Computed values

Pd₆Sr₂B (Fm3̄m) by r2SCAN meta-GGA -> density 8.92 g/cc, formation energy with respect to competing phases 19 meV/atom, atomisation energy per atom 4.39 eV per atom, DOS at the Fermi level 0.18 per eV per atom
SnYSbO₆ (P312) by HSE06 hybrid DFT -> calculated lowest direct bandgap 5.24 eV, density 6.03 g/cc